| Formula | Space group | Theory | Result |
|---|---|---|---|
| Ba2Pt3 | P-3m1 | HSE | C33 28.17 GPa; C44 1.93 GPa; highest Γ-point phonon frequency of the simulation cell 161.3 1/cm; ν_VRH 0.294 |
| HfMoN | P4/nmm, #129 | SG4 | C33 515.0 GPa; C44 126.6 GPa; ν_VRH 0.259; polycrystalline longitudinal sound velocity 6.279 km s⁻¹; S-wave velocity of the polycrystalline material 3.581 km s⁻¹; Debye temperature from elastic constants 505.8 K |
| Li3NaSe2 | P-4m2, #115 | PBEsol+D3 | C33 65.98 GPa; C44 16.49 GPa; ν_VRH 0.265; polycrystalline longitudinal sound velocity 4.609 km s⁻¹; S-wave velocity of the polycrystalline material 2.607 km s⁻¹; Debye temperature from elastic constants 322.9 K |
| Hf2N3Y | P-3m1, #164 | GGA-PBEsol | C33 437.3 GPa; C44 188.8 GPa; isotropically averaged Drude plasma energy 6.848 eV; intraband plasma energy for polarisation parallel to the basal plane 6.904 eV; c-axis Drude plasma frequency 6.736 eV; ⟨ρλ⟩ (orientational average) 10.12 10⁻¹⁶ Ω m² |
| BiCd2GaO6 | R3, #146 | PBE0+SOC | C33 200.0 GPa; C44 61.47 GPa; ν_VRH 0.315; polycrystalline longitudinal sound velocity 5.498 km s⁻¹; S-wave velocity of the polycrystalline material 2.856 km s⁻¹; Debye temperature from elastic constants 414.5 K |
| Y2NBi | P4/nmm | GGA-PBEsol | C33 134.9 GPa; C44 21.16 GPa; ν_VRH 0.312 |
| Al5Cu | I4/mcm, #140 | GGA-PBEsol | C33 162.0 GPa; C44 42.55 GPa; ν_VRH 0.306; polycrystalline longitudinal sound velocity 6.417 km s⁻¹; S-wave velocity of the polycrystalline material 3.389 km s⁻¹; Debye temperature from elastic constants 446.5 K |
| Fr5HCl4 | I4/m | GGA-PBEsol | C33 31.56 GPa; C44 3.43 GPa; ν_VRH 0.290; polycrystalline longitudinal sound velocity 2.050 km s⁻¹; S-wave velocity of the polycrystalline material 1.116 km s⁻¹; Debye temperature from elastic constants 106.8 K |
| IrCu2Al3 | P-3m1 | GGA-PBEsol | C33 322.4 GPa; C44 53.81 GPa; isotropically averaged Drude plasma energy 5.888 eV; intraband plasma energy for polarisation parallel to the basal plane 6.178 eV; c-axis Drude plasma frequency 5.261 eV; ⟨ρλ⟩ (orientational average) 11.73 10⁻¹⁶ Ω m² |
| AuO2Sr | P4/mmm, #123 | GGA-PBEsol | C33 131.2 GPa; C44 25.79 GPa; ν_VRH 0.309; polycrystalline longitudinal sound velocity 4.480 km s⁻¹; S-wave velocity of the polycrystalline material 2.357 km s⁻¹; Debye temperature from elastic constants 319.3 K |
| Cd3Pt4In | I4/mmm | GGA-PBEsol | C33 233.2 GPa; C44 68.94 GPa; ν_VRH 0.344; polycrystalline longitudinal sound velocity 4.034 km s⁻¹; S-wave velocity of the polycrystalline material 1.967 km s⁻¹; Debye temperature from elastic constants 257.0 K |
| AuC4Cs3N4 | R3c, #161 | GGA-PBEsol | C33 23.74 GPa; C44 3.29 GPa; ν_VRH 0.381; polycrystalline longitudinal sound velocity 1.976 km s⁻¹; S-wave velocity of the polycrystalline material 0.866 km s⁻¹; Debye temperature from elastic constants 99.83 K |
| AlSnZr4 | I422, #97 | GGA-PBEsol | C33 212.2 GPa; C44 87.83 GPa; isotropically averaged Drude plasma energy 3.250 eV; intraband plasma energy for polarisation parallel to the basal plane 3.229 eV; c-axis Drude plasma frequency 3.290 eV; ⟨ρλ⟩ (orientational average) 15.65 10⁻¹⁶ Ω m² |
| AlInN4Y2 | P3m1, #156 | GGA-PBEsol | C33 155.9 GPa; C44 40.33 GPa; ν_VRH 0.365; polycrystalline longitudinal sound velocity 5.963 km s⁻¹; S-wave velocity of the polycrystalline material 2.749 km s⁻¹; Debye temperature from elastic constants 370.9 K |
| B4HfMo | P6/mmm, #191 | GGA-PBEsol | C33 485.7 GPa; C44 222.5 GPa; ν_VRH 0.203; polycrystalline longitudinal sound velocity 7.770 km s⁻¹; S-wave velocity of the polycrystalline material 4.742 km s⁻¹; Debye temperature from elastic constants 745.5 K |
| Hf3Ag | P4/mmm | HSE | C33 154.5 GPa; C44 68.81 GPa; ν_VRH 0.276; polycrystalline longitudinal sound velocity 3.814 km s⁻¹; S-wave velocity of the polycrystalline material 2.122 km s⁻¹; Debye temperature from elastic constants 253.9 K |
| CuGaHg2S4 | I-4, #82 | r²SCAN | C33 84.74 GPa; C44 33.84 GPa; ν_VRH 0.346; polycrystalline longitudinal sound velocity 4.047 km s⁻¹; S-wave velocity of the polycrystalline material 1.964 km s⁻¹; Debye temperature from elastic constants 234.4 K |
| Al6CuGeLa2 | P4mm, #99 | GGA-PBEsol | C33 117.3 GPa; C44 34.82 GPa; ν_VRH 0.304; polycrystalline longitudinal sound velocity 5.177 km s⁻¹; S-wave velocity of the polycrystalline material 2.745 km s⁻¹; Debye temperature from elastic constants 338.0 K |
| AgCa3 | P-6m2, #187 | GGA-PBEsol | C33 48.06 GPa; C44 12.42 GPa; isotropically averaged Drude plasma energy 3.741 eV; intraband plasma energy for polarisation parallel to the basal plane 3.379 eV; c-axis Drude plasma frequency 4.377 eV; ⟨ρλ⟩ (orientational average) 18.94 10⁻¹⁶ Ω m² |
| Te6Ti2Zr | P-31m, #162 | rVV10 | C33 46.76 GPa; C44 14.90 GPa; ν_VRH 0.259 |
| As2BaO8Zr | P-3, #147 | GGA-PBEsol | C33 73.05 GPa; C44 36.25 GPa; ν_VRH 0.156; polycrystalline longitudinal sound velocity 3.746 km s⁻¹; S-wave velocity of the polycrystalline material 2.391 km s⁻¹; Debye temperature from elastic constants 312.3 K |
| CdIn2O6Pb | R3, #146 | GGA-PBEsol | C33 177.0 GPa; C44 46.94 GPa; ν_VRH 0.343; polycrystalline longitudinal sound velocity 5.151 km s⁻¹; S-wave velocity of the polycrystalline material 2.516 km s⁻¹; Debye temperature from elastic constants 355.1 K |
| NbRu3Si4 | R3, #146 | HSE | C33 446.0 GPa; C44 76.54 GPa; ν_VRH 0.302; polycrystalline longitudinal sound velocity 6.806 km s⁻¹; S-wave velocity of the polycrystalline material 3.623 km s⁻¹; Debye temperature from elastic constants 506.3 K |
| Ta2Zr5 | I4/mmm, #139 | GGA-PBEsol | C33 115.8 GPa; C44 49.02 GPa; ν_VRH 0.360; polycrystalline longitudinal sound velocity 4.072 km s⁻¹; S-wave velocity of the polycrystalline material 1.903 km s⁻¹; Debye temperature from elastic constants 231.6 K |